{"formula": "SnGe2", "sg": "C2/m", "xc": "DFT-r2SCAN", "shortest distance between non-H atoms [Å]": 2.465}
{"formula": "Sn2GeSi", "sg": "P2_1/m", "xc": "DFT-r2SCAN", "shortest distance between non-H atoms [Å]": 2.400}
{"formula": "Si", "sg": "P2_1/m", "xc": "DFT-HSE06", "shortest distance between non-H atoms [Å]": 2.281}